{"formula": "added sulfur atom in amorphous Ru50Ta50", "case": "average over simulation cells", "xc": "r2SCAN on a learned potential's geometries", "remark": "the chain of hops may not join up in DFT; a learned potential made the glass", "average hop length on the easiest percolating route [angstrom]": 1.4}
{"formula": "added oxygen atom in amorphous NbN", "case": "average over simulation cells", "xc": "r2SCAN on a learned potential's geometries", "remark": "a learned potential made the glass", "average hop length on the easiest percolating route [angstrom]": 1.3}